the aqueous cleavage of the Si-N bond of SiH3-NHSiH3 (a cluster model of hydrogen-rich nitride or polysilazane) by HF, 3 further explicit waters, etchant at 1 mol/L, associative path by LC-ωPBE-D3(BJ)/SMD//B3LYP-D4 (remark: this method missed its lab check; ωB97M-V's Si-N barriers are far below those from measured etch rates) -> effective activation Gibbs energy at 25 °C (maximum rise above the lowest preceding minimum, reactants included) 56.6 kJ mol⁻¹, log10 of the per-bond transition state theory rate in s⁻¹ at 25 °C in 1 M etchant 2.9
the aqueous cleavage of the In-O bond of In(OH)2(H2O)-OGa(OH)2(H2O) (a cluster model of an oxide of In, Ga, Zn or Sn, such as IGZO or ITO) by HF with H3O⁺, 3 further explicit waters, etchant at 1 mol/L, its parts already together, a path on which the metal first binds the new group by LC-ωPBE-D3(BJ)/SMD//B3LYP-D4 (remark: this method missed its lab check; the metal has fewer neighbors than in many solids, so may react far more easily than its film; the metal may hold too few waters; ωB97M-V's barriers on metals are below measured ones; forms with a further bridge, which can be much lower, were left out) -> effective activation Gibbs energy at 25 °C (maximum rise above the lowest preceding minimum, reactants included) 52.4 kJ mol⁻¹, base-10 logarithm of the per-bond Eyring rate in s⁻¹ at 25 °C and a pre-associated etchant concentration of 1 mol L⁻¹ 3.6
attack of H₂SO₄(aq) that breaks the Si–N bond of Si(NH₂)₂F-NHSiH₃ (a cluster representing silicon nitride), 3 further explicit waters, etchant at 1 mol/L, its parts already together, an alternative to the lowest path found, associative path by PBE0-D3(BJ)/SMD//B3LYP-D4 (remark: this method missed its lab check; ωB97M-V's Si-N barriers are far below those from measured etch rates) -> effective activation Gibbs energy at 25 °C (maximum rise above the lowest preceding minimum, reactants included) 37.6 kJ mol⁻¹
aqueous reaction of water with the TiO₂ model cluster Ti(OH)₂F-OTi(OH)₃ that breaks the Ti–O bond, 3 further explicit waters, in pure water, hydrolysis by r2SCAN-D4/SMD//B3LYP-D4 (remark: this method missed its lab check; the metal has fewer neighbors than in many solids, so may react far more easily than its film; the metal may hold too few waters; ωB97M-V's barriers on metals are below measured ones; forms with a further bridge, which can be much lower, were left out) -> effective activation Gibbs energy at 25 °C (maximum rise above the lowest preceding minimum, reactants included) 42.4 kJ mol⁻¹, log10 k (Eyring, per bond, k in s⁻¹, 25 °C, pure water) 5.4
borosilicate glass Si-O scission by HF (aqueous, cluster model Si(OH)₃-OB(OH)₂), 3 further explicit waters, etchant at 1 mol/L, an alternative to the lowest path found, associative path by ωB97M-V/C-PCM//B3LYP-D4 (remark: this method missed its lab check) -> effective activation Gibbs energy at 25 °C (maximum rise above the lowest preceding minimum, reactants included) 74.1 kJ mol⁻¹
oxidation of the Si-Si linkage in Si(SiH₃)₂(OH)-SiH₃ (a molecular model of silicon) in aqueous media with H₂O₂ as the oxidant, 6 further explicit waters, etchant at 1 mol/L, multistep oxidation by LC-ωPBE-D3(BJ)/SMD//B3LYP-D4 (remark: this method missed its lab check) -> effective activation Gibbs energy at 25 °C (maximum rise above the lowest preceding minimum, reactants included) 105.5 kJ mol⁻¹, log10 of the per-bond transition state theory rate in s⁻¹ at 25 °C in 1 M etchant -5.7
Si–Si bond rupture in aqueous medium with HF₂⁻ as the etching species (silicon represented by the cluster Si(SiH₃)₃–SiH₃), 3 further explicit waters, etchant at 1 mol/L, associative path by PBE0-D3(BJ)/SMD//B3LYP-D4 (remark: this method missed its lab check) -> effective activation Gibbs energy at 25 °C (maximum rise above the lowest preceding minimum, reactants included) 144.8 kJ mol⁻¹, log10 of the per-bond transition state theory rate in s⁻¹ at 25 °C in 1 M etchant -12.6
Si–O bond breaking mediated by two HF in the SiO₂ model compound Si(OH)₂F-OSiH₃ in water, 3 further explicit waters, etchant at 1 mol/L, its parts already together, an alternative to the lowest path found, associative path by PBE0-D3(BJ)/SMD//B3LYP-D4 (remark: this method missed its lab check) -> effective activation Gibbs energy at 25 °C (maximum rise above the lowest preceding minimum, reactants included) 53.7 kJ mol⁻¹
Si-H bond cleavage in Si(SiH₃)(SnH₃)(OH)-H (SiGeSn cluster model) by aqueous OH⁻, 3 further explicit waters, etchant at 1 mol/L, associative path by r2SCAN-D4/SMD//B3LYP-D4 (remark: this method missed its lab check) -> effective activation Gibbs energy at 25 °C (maximum rise above the lowest preceding minimum, reactants included) 55.4 kJ mol⁻¹, log10 of the per-bond transition state theory rate in s⁻¹ at 25 °C in 1 M etchant 3.1
the aqueous cleavage of the Si-N bond of Si(OH)2-NH in the ring Si(OH)2NH(SiH2NH)2 (a cluster model of silicon nitride) by acid hydrolysis with H3O⁺, 3 further explicit waters, etchant at 1 mol/L, associative path by LC-ωPBE-D3(BJ)/SMD//B3LYP-D4 (remark: this method missed its lab check; ωB97M-V's Si-N barriers are far below those from measured etch rates) -> effective activation Gibbs energy at 25 °C (maximum rise above the lowest preceding minimum, reactants included) 44.5 kJ mol⁻¹, log10 of the per-bond transition state theory rate in s⁻¹ at 25 °C in 1 M etchant 5.0
aqueous cleavage of the Si-O bond of Si(OH)3-OAl(OH)3⁻ (a cluster model of a silicate of Al) by HF2⁻, 3 further explicit waters, etchant at 1 mol/L, associative path by PBE0-D3(BJ)/SMD//B3LYP-D4 (remark: this method missed its lab check; continuum solvation is poor at so high a charge; the metal has fewer neighbors than in many solids, so may react far more easily than its film; the metal may hold too few waters; forms with a further bridge, which can be much lower, were left out) -> effective activation Gibbs energy at 25 °C (maximum rise above the lowest preceding minimum, reactants included) 61.2 kJ mol⁻¹, log10 of the per-bond transition state theory rate in s⁻¹ at 25 °C in 1 M etchant 2.1
HF₂⁻-mediated Ge–O bond scission in the SiGe model cluster GeH₂(SiH₃)-OH in water, 3 further explicit waters, etchant at 1 mol/L, an alternative to the lowest path found, associative path by LC-ωPBE-D3(BJ)/SMD//B3LYP-D4 (remark: this method missed its lab check; rough, as a constrained structure stands in for a saddle) -> effective activation Gibbs energy at 25 °C (maximum rise above the lowest preceding minimum, reactants included) 56.5 kJ mol⁻¹
Ti(OH)₃-OSi(OH)₃ + OH⁻ reaction in water (Ti–O bond breaking, Ti silicate cluster model), 3 further explicit waters, etchant at 1 mol/L, hydrolysis by PBE0-D3(BJ)/SMD//B3LYP-D4 (remark: this method missed its lab check; the vibrations don't confirm a saddle; the metal has fewer neighbors than in many solids, so may react far more easily than its film; the metal may hold too few waters; ωB97M-V's barriers on metals are below measured ones; forms with a further bridge, which can be much lower, were left out) -> effective activation Gibbs energy at 25 °C (maximum rise above the lowest preceding minimum, reactants included) 46.2 kJ mol⁻¹, log10 of the per-bond transition state theory rate in s⁻¹ at 25 °C in 1 M etchant 4.7
OH⁻-mediated Sc–O bond scission in the Sc₂O₃ model cluster Sc(OH)F(H₂O)-OSc(OH)₂(H₂O) in water, 3 further explicit waters, etchant at 1 mol/L, hydrolysis by r2SCAN-D4/SMD//B3LYP-D4 (remark: this method missed its lab check; the metal has fewer neighbors than in many solids, so may react far more easily than its film; the metal may hold too few waters; ωB97M-V's barriers on metals are below measured ones; forms with a further bridge, which can be much lower, were left out) -> effective activation Gibbs energy at 25 °C (maximum rise above the lowest preceding minimum, reactants included) 38.1 kJ mol⁻¹, log10 of the per-bond transition state theory rate in s⁻¹ at 25 °C in 1 M etchant 6.1
aqueous Ga(OH)₂(H₂O)-NH₂ + HCl reaction (Ga–N cleavage, GaN cluster model), 3 further explicit waters, etchant at 1 mol/L, its parts already together, a path on which the metal first binds the new group by LC-ωPBE-D3(BJ)/SMD//B3LYP-D4 (remark: this method missed its lab check; the metal has fewer neighbors than in many solids, so may react far more easily than its film; the metal may hold too few waters; ωB97M-V's barriers on metals are below measured ones) -> effective activation Gibbs energy at 25 °C (maximum rise above the lowest preceding minimum, reactants included) 43.6 kJ mol⁻¹, base-10 logarithm of the per-bond Eyring rate in s⁻¹ at 25 °C and a pre-associated etchant concentration of 1 mol L⁻¹ 5.2
HF₂⁻-mediated In–O bond scission in the In₂O₃ model cluster InF₂(H₂O)-OIn(OH)₂(H₂O) in water, 3 further explicit waters, etchant at 1 mol/L, an alternative to the lowest path found, a path on which the metal first binds the new group by r2SCAN-D4/SMD//B3LYP-D4 (remark: this method missed its lab check; the metal has fewer neighbors than in many solids, so may react far more easily than its film; the metal may hold too few waters; ωB97M-V's barriers on metals are below measured ones; forms with a further bridge, which can be much lower, were left out) -> effective activation Gibbs energy at 25 °C (maximum rise above the lowest preceding minimum, reactants included) 47.6 kJ mol⁻¹
aqueous Si(OSiH₃)₃-OH + H₃PO₄ reaction (Si–O cleavage, SiO₂ cluster model), 3 further explicit waters, etchant at 1 mol/L, an alternative to the lowest path found, associative path by LC-ωPBE-D3(BJ)/SMD//B3LYP-D4 (remark: this method missed its lab check) -> effective activation Gibbs energy at 25 °C (maximum rise above the lowest preceding minimum, reactants included) 72.1 kJ mol⁻¹
oxidation of the Ge-Ge bond in the SiGe cluster model Ge(SiH₃)₂(OH)-GeH₃ by aqueous H₂O₂, 3 further explicit waters, etchant at 1 mol/L, one-step oxidation by LC-ωPBE-D3(BJ)/SMD//B3LYP-D4 (remark: this method missed its lab check; B3LYP-D4 and ωB97M-V disagree, so the saddle may be misplaced; ωB97M-V's barriers for Ge and SiGe are far above those from measured etch rates) -> effective activation Gibbs energy at 25 °C (maximum rise above the lowest preceding minimum, reactants included) 193.0 kJ mol⁻¹, log10 of the per-bond transition state theory rate in s⁻¹ at 25 °C in 1 M etchant -21.0
aqueous cleavage of the Si-O bond of Si(CH3)2-O in the ring Si(CH3)2O(SiH2O)2 (a cluster model of a low-k organosilicate) by acid hydrolysis with H3O⁺, 3 further explicit waters, etchant at 1 mol/L, direct path with no adduct by r2SCAN-D4/SMD//B3LYP-D4 (remark: this method missed its lab check; probably too high, as the hydronium must stay beside the bond) -> effective activation Gibbs energy at 25 °C (maximum rise above the lowest preceding minimum, reactants included) 99.3 kJ mol⁻¹, log10 of the per-bond transition state theory rate in s⁻¹ at 25 °C in 1 M etchant -4.6
Si–N bond cleavage by aqueous OH⁻ in the silicon nitride cluster model Si(NH₂)₃-NHSi(OH)₃, 3 further explicit waters, etchant at 1 mol/L, associative path by ωB97M-V/C-PCM//B3LYP-D4 (remark: this method missed its lab check; ωB97M-V's Si-N barriers are far below those from measured etch rates) -> effective activation Gibbs energy at 25 °C (maximum rise above the lowest preceding minimum, reactants included) 57.6 kJ mol⁻¹, log10 of the per-bond transition state theory rate in s⁻¹ at 25 °C in 1 M etchant 2.7
the aqueous cleavage of the Ge-N bond of Ge(OH)3-NH2 (a cluster model of the oxidised surface of a nitride of Ge) by H3PO4, 3 further explicit waters, etchant at 1 mol/L, associative path by PBE0-D3(BJ)/SMD//B3LYP-D4 (remark: this method missed its lab check) -> effective activation Gibbs energy at 25 °C (maximum rise above the lowest preceding minimum, reactants included) 41.8 kJ mol⁻¹, log10 of the per-bond transition state theory rate in s⁻¹ at 25 °C in 1 M etchant 5.5
reaction in which OH⁻ cleaves the B–O bond of the borosilicate glass model fragment B(OH)F-OSi(OH)₃ in an aqueous medium, 3 further explicit waters, etchant at 1 mol/L, associative path by LC-ωPBE-D3(BJ)/SMD//B3LYP-D4 (remark: this method missed its lab check) -> effective activation Gibbs energy at 25 °C (maximum rise above the lowest preceding minimum, reactants included) 69.0 kJ mol⁻¹, log10 of the per-bond transition state theory rate in s⁻¹ at 25 °C in 1 M etchant 0.7
OH⁻-mediated Si–O bond scission in the SiO₂ model cluster Si(OH)₃-OSi(OH)₃ in water, 1 further explicit water, etchant at 1 mol/L, associative path by ωB97M-V/C-PCM//B3LYP-D4 (remark: this method missed its lab check; with so few waters the separated reactants lie too high, so the etchant seems too reactive) -> effective activation Gibbs energy at 25 °C (maximum rise above the lowest preceding minimum, reactants included) 50.3 kJ mol⁻¹, log10 of the per-bond transition state theory rate in s⁻¹ at 25 °C in 1 M etchant 4.0
the aqueous oxidation of the Ge-H bond of GeH(SiH3)(OH)-H (a cluster model of SiGe) by H2O2, 3 further explicit waters, etchant at 1 mol/L, one-step oxidation by ωB97M-V/C-PCM//B3LYP-D4 (remark: this method missed its lab check; B3LYP-D4 and ωB97M-V disagree, so the saddle may be misplaced; probably too high, as this functional overestimates saddles with a long O-O bond; ωB97M-V's barriers for Ge and SiGe are far above those from measured etch rates) -> effective activation Gibbs energy at 25 °C (maximum rise above the lowest preceding minimum, reactants included) 162.4 kJ mol⁻¹, log10 of the per-bond transition state theory rate in s⁻¹ at 25 °C in 1 M etchant -15.7
the aqueous cleavage of the Si-N bond of SiF3-N(SiH3)2 (a cluster model of silicon nitride) by water (helped by H2PO4⁻), 3 further explicit waters, etchant at 1 mol/L, an alternative to the lowest path found, associative path by ωB97M-V/C-PCM//B3LYP-D4 (remark: this method missed its lab check; ωB97M-V's Si-N barriers are far below those from measured etch rates) -> effective activation Gibbs energy at 25 °C (maximum rise above the lowest preceding minimum, reactants included) 67.3 kJ mol⁻¹
Si-N bond breaking by H2O (H₂SO₄-assisted, aqueous, Si3N4 cluster model Si(NHSiH₃)₂(OH)-NHSiH₃), 3 further explicit waters, etchant at 1 mol/L, its parts already together, an alternative to the lowest path found, associative path by PBE0-D3(BJ)/SMD//B3LYP-D4 (remark: this method missed its lab check; ωB97M-V's Si-N barriers are far below those from measured etch rates) -> effective activation Gibbs energy at 25 °C (maximum rise above the lowest preceding minimum, reactants included) 38.1 kJ mol⁻¹
Si–N bond cleavage in the silicon oxynitride cluster model Si(OSiH₃)₂(NH₂)-NHSiH₃ by HF in aqueous solution, 3 further explicit waters, etchant at 1 mol/L, a second alternative to the lowest path found, associative path by ωB97M-V/C-PCM//B3LYP-D4 (remark: this method missed its lab check; ωB97M-V's Si-N barriers are far below those from measured etch rates) -> effective activation Gibbs energy at 25 °C (maximum rise above the lowest preceding minimum, reactants included) 64.5 kJ mol⁻¹
aqueous cleavage of the Al-N bond of [Al(OH)3-NH2]⁻ (a cluster model of AlN in an alkali) by F⁻, 3 further explicit waters, etchant at 1 mol/L, a path on which the metal first binds the new group by PBE0-D3(BJ)/SMD//B3LYP-D4 (remark: this method missed its lab check; continuum solvation is poor at so high a charge; the metal has fewer neighbors than in many solids, so may react far more easily than its film; the metal may hold too few waters; ωB97M-V's barriers on metals are below measured ones) -> effective activation Gibbs energy at 25 °C (maximum rise above the lowest preceding minimum, reactants included) 47.8 kJ mol⁻¹, log10 of the per-bond transition state theory rate in s⁻¹ at 25 °C in 1 M etchant 4.4
aqueous Si(OH)₂F-OSi(OH)₃ + NH₃ reaction (Si–O cleavage, SiO₂ cluster model), 3 further explicit waters, etchant at 1 mol/L, an alternative to the lowest path found, associative path by PBE0-D3(BJ)/SMD//B3LYP-D4 (remark: this method missed its lab check) -> effective activation Gibbs energy at 25 °C (maximum rise above the lowest preceding minimum, reactants included) 101.7 kJ mol⁻¹
aqueous cleavage of the Si-O bond of SiF3-OAs(OH)2 (a cluster model of arsenic-doped oxide) by HF with H3O⁺, 3 further explicit waters, etchant at 1 mol/L, its parts already together, an alternative to the lowest path found, associative path by ωB97M-V/C-PCM//B3LYP-D4 (remark: this method missed its lab check) -> effective activation Gibbs energy at 25 °C (maximum rise above the lowest preceding minimum, reactants included) 42.5 kJ mol⁻¹
HF₂⁻-mediated Si–O bond scission in the SiO₂ model cluster SiF₃-OSi(OH)₃ in water, 3 further explicit waters, etchant at 1 mol/L, associative path by r2SCAN-D4/SMD//B3LYP-D4 (remark: this method missed its lab check) -> effective activation Gibbs energy at 25 °C (maximum rise above the lowest preceding minimum, reactants included) 28.2 kJ mol⁻¹, log10 of the per-bond transition state theory rate in s⁻¹ at 25 °C in 1 M etchant 7.9
attack of HCl(aq) that breaks the Si–N bond of Si(NH₂)₃-NH₂ (a cluster representing silicon nitride), 3 further explicit waters, etchant at 1 mol/L, its parts already together, an alternative to the lowest path found, associative path by ωB97M-V/SMD//B3LYP-D4 (remark: this method missed its lab check; ωB97M-V's Si-N barriers are far below those from measured etch rates) -> effective activation Gibbs energy at 25 °C (maximum rise above the lowest preceding minimum, reactants included) 58.0 kJ mol⁻¹